Simulation summary

With HSE06-D3//r2SCAN+rVV10, we obtain for H2O on an AlN(0001) slab with 75% as many F as top Al atoms (not dissociated, surface concentration 1.00E14 cm-2) (remark: not checked against measurements; the slab has an unscreened polarization field; a bond of the surface opens) a binding energy to the surface (negative if bound) of -2.28 eV.
Calculations on SiH3 on α-cristobalite SiO2(101) with 2.4 trimethylsiloxy and 2.4 OH groups per nm² (not dissociated, surface concentration 0.61E14 cm-2) with r2SCAN+rVV10 (remark: not checked against measurements; distant slab atoms move, so it may depend on the cell's size; one of several forms of this termination; at best metastable, as a reacted form is lower in r2SCAN+rVV10) yield a binding energy to the surface (negative if bound) of -0.18 eV.
Calculations on SiMe3(NHSiMe3) adsorbed on Si(100)-(2×1), with one H on each dimer atom (coverage 0.85 per nm², intact) with HSE06-D3//r2SCAN+rVV10 (remark: not checked against measurements) yield a binding energy to the surface (negative if bound) of -0.64 eV.
Calculations on HfCp2Me2 adsorbed on hydroxylated α-Al2O3(0001), with 15.3 bridging OH per nm² (not dissociated, surface concentration 0.73E14 cm-2) with ωB97M-V//r2SCAN+rVV10 (remark: not checked against measurements) yield a binding energy to the surface (negative if bound) of -1.00 eV.
With ωB97M-V//r2SCAN+rVV10, we obtain for Pt(MeCp)Me3 adsorbed on hydroxylated anatase TiO2(001), with 4.7 terminal OH per nm² (not dissociated, surface concentration 0.78E14 cm-2) (remark: not checked against measurements; the real surface's reconstruction is left out) a binding energy to the surface (negative if bound) of -0.80 eV.
With r2SCAN+rVV10//rev-vdW-DF2, we obtain for H2(ads) on C-precovered Mo(321) with an C areal density of 7.2 × 10^14 cm⁻² (surface cell area 1.11 nm²) (remark: the same calculation in rev-vdW-DF2 missed its lab check on clean surfaces; the surface itself rearranges) a ΔE_ads (negative for stable adsorption) of -0.60 eV.
With r2SCAN+rVV10//rev-vdW-DF2, we obtain for CH3 adsorbed on Rh(111) precovered with 6.0 CO per nm² (1.01 nm² cell) (remark: the same calculation in rev-vdW-DF2 missed its lab check on clean surfaces; the slab's lower magnetic state isn't used) a ΔE_ads (negative for stable adsorption) of -2.05 eV and a change in adsorption energy relative to the clean surface (positive = weaker binding) of 0.08 eV.
Calculations on H2S/InP(110), clean surface (not dissociated, surface concentration 0.68E14 cm-2) with r2SCAN+rVV10 (remark: this method missed its lab check) yield a binding energy to the surface (negative if bound) of -0.89 eV.